DFT results

1. wurtzite GaN [P63mc], Cd on Ga's site next to S on N's site, charge +1, spin 1/2, about C1 symmetry, nucleus: Ga with 4 N at 1.93 to 1.95 Å, 1.95 Å from the atom with the most spin, the higher in isotropic coupling's size of 2 such: PBEsol on HSE06 geometries (remark: the isotropic part lacks core polarization) A_iso(⁶⁹Ga) -37.4 MHz, b(⁶⁹Ga) (axial hf term, A∥ = a + 2b) 1.83 MHz